DFT results

With hybrid DFT (HSE06), we obtain for a neutral Te antisite on the In site (next to 6 Te) in In₂HgTe₂ (space group P1̄, No. 2) (calculated in a cell of 30 atoms) a density of states within about 0.4 eV of the Fermi level of 0.317 states/eV per atom.
With hybrid DFT (HSE06), we obtain for La₉Ru₄In₅ (space group I4/mmm, No. 139) a density of states within about 0.4 eV of the Fermi level of 0.535 states/eV per atom.
Calculations on a Se-for-B substitution in W₂B (space group I4/mcm, No. 140) (1 in every 8 substituted) with DFT (r2SCAN) yield a density of states within about 0.4 eV of the Fermi level of 0.524 states/eV per atom.
With hybrid DFT (HSE06), we obtain for ThIrAl (space group P31m, No. 157) a density of states within about 0.4 eV of the Fermi level of 0.478 states/eV per atom.
With DFT (PBEsol), we obtain for a neutral Rh-on-B antisite in ScRh2CoB (space group P4/mmm) (30-atom cell) a density of states within about 0.4 eV of the Fermi level of 0.769 states/eV per atom, a spin polarisation near the Fermi level of -25.12 %, a net spin moment of the cell of 6.276 μB and a largest spin moment on one atom of 1.228 μB.
With hybrid DFT (HSE06), we obtain for neutral interstitial H in La₂IrPt₃Ga₄ (space group P4̄m2, No. 115) (calculated in a cell of 30 atoms) a density of states within about 0.4 eV of the Fermi level of 0.430 states/eV per atom.
Calculations on LaYCu₂ (space group Fm3̄m, No. 225) with AM05 yield a density of states within about 0.4 eV of the Fermi level of 0.918 states/eV per atom.
With hybrid DFT (HSE06), we obtain for the neutral Ta vacancy (site 3 of 3) in Ta₃Mo (space group I4/mmm, No. 139) (calculated in a cell of 32 atoms) a density of states within about 0.4 eV of the Fermi level of 0.866 states/eV per atom.
With HISS, we obtain for Hg substituting for In in La2InGe2 (space group P4/mbm) (1 in 6) a density of states within about 0.4 eV of the Fermi level of 0.359 states/eV per atom.
With AM05, we obtain for the neutral Y vacancy in La₂YGaN (space group P4/mmm, No. 123) (calculated in a cell of 30 atoms) a density of states within about 0.4 eV of the Fermi level of 0.573 states/eV per atom.
With HSEsol, we obtain for a vanadium-for-Zr substitution (site 3 of 3) in Zr₃TaWC₅ (space group R3m, No. 160) (1 in every 12 substituted) a density of states within about 0.4 eV of the Fermi level of 0.177 states/eV per atom.
Calculations on a neutral Pd antisite on the Zn site (8-fold site) in HfPdZn₄ (space group P4/mmm, No. 123) (calculated in a cell of 24 atoms) with DFT (PBEsol) yield a density of states within about 0.4 eV of the Fermi level of 0.462 states/eV per atom.